the reaction HI* → H* + I* on Ru(0001) precovered with 1.9 (MeCp) per nm² (1.59 nm² cell) was studied in RPBE//rev-vdW-DF2 (remark: any barrier to entering the layer is left out), where its energy of the transition state relative to the gas-phase reactant equals 0.18 eV.
the breakup of surface-bound RhCl(PF3)2 into adsorbed RhCl(PF3) and PF3 fragments on the (111) face of rhodium already carrying 6.4 CH3 per square nanometer (A = 1.57 nm²) was studied in rev-vdW-DF2 (remark: this method missed its lab check on clean surfaces' barriers; the barrier may be too high, as the path starts above the reactants' lowest state; any barrier to entering the layer is left out), where its energy of the transition state relative to the gas-phase reactant equals -1.97 eV.
Within rev-vdW-DF2, the decomposition of surface-bound NH3 to surface-bound NH2 and H on Ir(111) with 2.9 coadsorbed PF3 per nm² (A = 1.03 nm²) (remark: this method missed its lab check on clean surfaces' barriers; any barrier to entering the layer is left out) is found to have an energy of the transition state relative to the gas-phase reactant of 0.02 eV.
Within r2SCAN+rVV10//rev-vdW-DF2, the reaction AlH3(N(CH3)3)* → AlH2(N(CH3)3)* + H* on Mo(110) precovered with 3.6 N(CH3)2 per nm² (A = 1.12 nm²) (remark: the same calculation in rev-vdW-DF2 missed its lab check on clean surfaces' barriers; the layer rearranges into a higher form than its reference, and a lower one may exist) is found to have an energy of the transition state relative to the gas-phase reactant of -2.61 eV and an energy of the transition state less that on the clean surface, both relative to the gas of 1.27 eV.